First-principles data

Compound, Case, Theory, Remark, Result
Mo at the coincidence-site interface formed by Ru(0001) and wurtzite-type AlN(000-1) with N termination, "substituting for Ru 1.0 Å from the interface plane, one solute atom per 0.76 nm², matched at 4:3 surface cells, rotated by 30°, AlN strained by 0.5% and 0.5%", r²SCAN, "not checked against measurements; an idealized interface, with no sites tried inside the AlN", E_seg relative to a substitutional site in bulk Ru (negative if bound) -0.16 eV
"Nb at the [1-100](11-21) STGB in hcp Ru (tilt axis [1-100], boundary plane (11-21))", one solute atom per 0.84 nm², PBEsol, the same calculation in r2SCAN missed its lab check, min E_seg vs. substitutional solute in bulk Ru (E_seg < 0: segregation favored) -0.36 eV